At the DFT-HSE06 level, neutral antisite Sc on the Al sublattice (site 2 of 2) in monoclinic ordered Sc0.2In0.4Al0.4N (Cm) (30-site supercell) shows a computed widest gap near the Fermi level of 3.115 eV and a computed gap between filled and empty levels of 3.115 eV.
According to DFT-r2SCAN, the (010) surface of Hf2ZrTiN2 (Amm2) (3.7 Å film) has a computed band gap of 0.00 eV.
At the DFT-r2SCAN level, neutral antisite Ga on the P sublattice (site 1 of 3) in orthorhombic ordered In0.6Ga0.4P (Imm2) (30-site supercell) (remark: doubtful) shows a net spin moment of the cell of 0.333 μB and a largest spin moment on one atom of 0.052 μB.
At the DFT-r2SCAN level, Cr on the Mg site (4-fold site) in hexagonal BMg3N3 (P63/mmc) (sublattice concentration 1/18) shows a substitution energy of 2.34 eV.